{"compound": "tetragonal Ca2IrO4 (calcium iridium oxide)", "space_group": "I41/acd, no. 142", "method": "HSE06", "calculated smallest valence-to-conduction band separation at the same k-point [eV]": 1.09}
{"compound": "trigonal Tl3NbBr2F6", "space_group": "P-3m1, no. 164", "method": "HSE06", "calculated smallest valence-to-conduction band separation at the same k-point [eV]": 2.87, "calculated Eg^SOC [eV]": 2.36, "calculated minimum direct band gap with spin-orbit coupling [eV]": 2.62}
{"compound": "monoclinic SrV6O11 (strontium vanadium oxide)", "space_group": "P21/m, no. 11", "method": "HSE06", "calculated smallest valence-to-conduction band separation at the same k-point [eV]": 1.43}
{"compound": "monoclinic Li3IBr2", "space_group": "Cc, no. 9", "method": "HSE06", "calculated smallest valence-to-conduction band separation at the same k-point [eV]": 5.55, "calculated Eg^SOC [eV]": 5.31, "calculated minimum direct band gap with spin-orbit coupling [eV]": 5.31}
{"compound": "tetragonal Ba2CaGa2O6 (barium calcium gallium oxide)", "space_group": "I4/mmm, no. 139", "method": "HSE06", "calculated smallest valence-to-conduction band separation at the same k-point [eV]": 3.50, "calculated Eg^SOC [eV]": 2.82}
{"compound": "Na4BaSb2", "space_group": "R-3m", "method": "r2SCAN+rVV10", "calculated smallest valence-to-conduction band separation at the same k-point [eV]": 1.39, "calculated Eg^SOC [eV]": 1.22}
{"compound": "orthorhombic Li2(OH)I", "space_group": "Pnma, no. 62", "method": "HSE06", "calculated smallest valence-to-conduction band separation at the same k-point [eV]": 5.49, "calculated Eg^SOC [eV]": 5.18, "calculated minimum direct band gap with spin-orbit coupling [eV]": 5.18}
{"compound": "triclinic C10H12N2NiO6S2", "space_group": "P-1, no. 2", "method": "HSE06", "calculated smallest valence-to-conduction band separation at the same k-point [eV]": 3.84}
{"compound": "monoclinic Na2DyTmSe4 (sodium dysprosium thulium selenide)", "space_group": "P2/m, no. 10", "method": "r2SCAN+rVV10", "remark": "4f levels left out", "calculated smallest valence-to-conduction band separation at the same k-point [eV]": 2.20}
{"compound": "monoclinic manganese(III) metaphosphate", "space_group": "Cc, no. 9", "method": "r2SCAN+U", "calculated smallest valence-to-conduction band separation at the same k-point [eV]": 1.65}
{"compound": "tetragonal Cs2RbHgH5 (cesium rubidium mercury hydride)", "space_group": "I4/mcm, no. 140", "method": "HSE06", "calculated smallest valence-to-conduction band separation at the same k-point [eV]": 3.58, "calculated Eg^SOC [eV]": 3.58, "calculated minimum direct band gap with spin-orbit coupling [eV]": 3.58}
{"compound": "hexagonal CaGdAgF6 (calcium gadolinium silver fluoride)", "space_group": "P-6, no. 174", "method": "r2SCAN", "calculated smallest valence-to-conduction band separation at the same k-point [eV]": 4.04}
{"compound": "orthorhombic GeSiF6", "space_group": "Fmmm, no. 69", "method": "r2SCAN+rVV10", "calculated smallest valence-to-conduction band separation at the same k-point [eV]": 5.25}
{"compound": "triclinic NbSe2IBr", "space_group": "P-1, no. 2", "method": "HSE06", "calculated smallest valence-to-conduction band separation at the same k-point [eV]": 1.82, "calculated Eg^SOC [eV]": 1.77, "calculated minimum direct band gap with spin-orbit coupling [eV]": 1.80}
{"compound": "monoclinic C7H5FeNO5", "space_group": "P21/c, no. 14", "method": "r2SCAN+rVV10", "calculated smallest valence-to-conduction band separation at the same k-point [eV]": 0.34}
{"compound": "triclinic Li4PdP2S8", "space_group": "P-1, no. 2", "method": "HSE06", "calculated smallest valence-to-conduction band separation at the same k-point [eV]": 2.99, "calculated Eg^SOC [eV]": 2.73}
{"compound": "monoclinic Tl4I3Br", "space_group": "P2/c, no. 13", "method": "r2SCAN+rVV10", "calculated smallest valence-to-conduction band separation at the same k-point [eV]": 2.22, "calculated Eg^SOC [eV]": 1.89}
{"compound": "orthorhombic Tl2Ni3S4 (thallium nickel sulfide)", "space_group": "Fmmm, no. 69", "method": "HSE06", "calculated smallest valence-to-conduction band separation at the same k-point [eV]": 1.53, "calculated Eg^SOC [eV]": 1.28, "calculated minimum direct band gap with spin-orbit coupling [eV]": 1.45}
{"compound": "orthorhombic KCeAuS3 (potassium cerium gold sulfide)", "space_group": "Cmcm, no. 63", "method": "r2SCAN+rVV10", "calculated smallest valence-to-conduction band separation at the same k-point [eV]": 0.99, "calculated Eg^SOC [eV]": 0.82}
{"compound": "orthorhombic Cs2RbAgCl4 (cesium rubidium silver chloride)", "space_group": "Cmcm, no. 63", "method": "r2SCAN+rVV10", "calculated smallest valence-to-conduction band separation at the same k-point [eV]": 3.55}
{"compound": "monoclinic BaTm6Ge7O24", "space_group": "P21/m, no. 11", "method": "HSE06", "remark": "4f levels left out", "calculated smallest valence-to-conduction band separation at the same k-point [eV]": 5.63}
{"compound": "orthorhombic Sr3CaSe4 (strontium calcium selenide)", "space_group": "Cmmm, no. 65", "method": "HSE06", "calculated smallest valence-to-conduction band separation at the same k-point [eV]": 3.02, "calculated Eg^SOC [eV]": 2.88, "calculated minimum direct band gap with spin-orbit coupling [eV]": 2.88}
{"compound": "hexagonal Cs3Al2F9 (cesium aluminum fluoride)", "space_group": "P63/mmc, no. 194", "method": "HSE06", "calculated smallest valence-to-conduction band separation at the same k-point [eV]": 9.36, "calculated Eg^SOC [eV]": 9.20}
{"compound": "cubic FrLa3F10 (francium lanthanum fluoride)", "space_group": "Fm-3m, no. 225", "method": "HSE06", "calculated smallest valence-to-conduction band separation at the same k-point [eV]": 8.94, "calculated Eg^SOC [eV]": 8.47, "calculated minimum direct band gap with spin-orbit coupling [eV]": 8.49}
{"compound": "monoclinic Na3Mn2PaTe6 (sodium manganese protactinium telluride)", "space_group": "C2/m, no. 12", "method": "HSE06", "calculated smallest valence-to-conduction band separation at the same k-point [eV]": 1.81}
{"compound": "monoclinic LiAcNpO5 (lithium actinium neptunium oxide)", "space_group": "C2/c, no. 15", "method": "r2SCAN", "calculated smallest valence-to-conduction band separation at the same k-point [eV]": 2.00, "calculated Eg^SOC [eV]": 1.63}
{"compound": "orthorhombic CeAl2CmO6", "space_group": "Imm2, no. 44", "method": "HSE06", "calculated smallest valence-to-conduction band separation at the same k-point [eV]": 3.88}
{"compound": "rhombohedral Na2PbGeBr6", "space_group": "R3, no. 146", "method": "HSE06", "calculated smallest valence-to-conduction band separation at the same k-point [eV]": 3.02, "calculated Eg^SOC [eV]": 2.32, "calculated minimum direct band gap with spin-orbit coupling [eV]": 2.33}
{"compound": "monoclinic Rb2S2O3·H2O", "space_group": "C2/m, no. 12", "method": "HSE06", "calculated smallest valence-to-conduction band separation at the same k-point [eV]": 4.91, "calculated Eg^SOC [eV]": 4.81}
{"compound": "orthorhombic Ac2(CN2)NI", "space_group": "Cmmm, no. 65", "method": "HSE06", "calculated smallest valence-to-conduction band separation at the same k-point [eV]": 3.06, "calculated Eg^SOC [eV]": 2.35, "calculated minimum direct band gap with spin-orbit coupling [eV]": 3.02}
{"compound": "monoclinic ZrTeS4", "space_group": "C2/m, no. 12", "method": "HSE06", "calculated smallest valence-to-conduction band separation at the same k-point [eV]": 1.41, "calculated Eg^SOC [eV]": 1.29, "calculated minimum direct band gap with spin-orbit coupling [eV]": 1.29}
{"compound": "SbI3Br2Cl6", "space_group": "P-1", "method": "HSE06", "calculated smallest valence-to-conduction band separation at the same k-point [eV]": 2.11, "calculated Eg^SOC [eV]": 2.02, "calculated minimum direct band gap with spin-orbit coupling [eV]": 2.04}